We ran PET-OMat-S (machine-learned potential) on KMo3Te3 [P63/m] and found that its cell volume per atom is 28 A^3/atom.
When Mg3Sc2SiO8 [Cm, #8] is calculated with MACE-MPA-0+D3(BJ) (machine-learned potential), the cell volume per atom is 11 A^3/atom.
We ran PBEsol on ordered ZnZr0.5Ti0.5SnO5 [Cm, #8] and found that its cell volume per atom is 13 A^3/atom.
We ran PBEsol on La4Al2O [I4/mmm, #139] and found that its cell volume per atom is 27 A^3/atom.
When TiTa2Ge3Si3 [C2] is calculated with r2SCAN, the cell volume per atom is 15 A^3/atom.
We ran rev-vdW-DF2 on Sn4PtS10 [C2/m, #12] and found that its cell volume per atom is 22 A^3/atom.
When CoNi3B4 [Cm, #8] is calculated with PBEsol, the cell volume per atom is 8 A^3/atom.
We ran r2SCAN on ordered RbNa2As0.5P0.5 [Pmm2, #25] and found that its cell volume per atom is 31 A^3/atom.
We ran EAM (force field) on TaPd [P4/nmm, #129] (remark: doubtful: it relaxed to a cell whose proportions differ from the given one's by over 8%) and found that its cell volume per atom is 17 A^3/atom.
We ran PBEsol+D3 on RbAlSe2 [C2/c, #15] and found that its cell volume per atom is 30 A^3/atom.
When Cs2CaZn2S4 [C2/m, #12] is calculated with r2SCAN, the cell volume per atom is 27 A^3/atom.
When Co2Pt3Cu7 [Cmmm, #65] is calculated with MACE-MPA-0 (machine-learned potential), the cell volume per atom is 13 A^3/atom.
When TaRu6Ga5 [Cmmm, #65] is calculated with PET-MAD-S 1.6 (machine-learned potential), the cell volume per atom is 14 A^3/atom.
When MoW3Cr9 [R3m, #160] is calculated with PET-OMat-S (machine-learned potential), the cell volume per atom is 13 A^3/atom.
We ran PBEsol on SrNiCu2 [R3m, #160] and found that its cell volume per atom is 19 A^3/atom.
When Nb2C [P-3m1] is calculated with PET-OMat-S (machine-learned potential), the cell volume per atom is 14 A^3/atom.